{"formula": "HgMg2O5Zn2", "sg": "R3m", "case": "at 12 gigapascals", "xc": "DFT-HSE06", "theoretical minimum direct band gap [eV]": 1.302}
{"formula": "MgO2V", "sg": "C2/m", "case": "uniaxially strained by +2% along [100], zero transverse strain", "xc": "PBEsol+DMFT", "long-time d-shell moment in the paramagnet (maximum over sites) [μ_B]": 2.892, "maximum instantaneous local moment of a d shell [μ_B]": 2.970}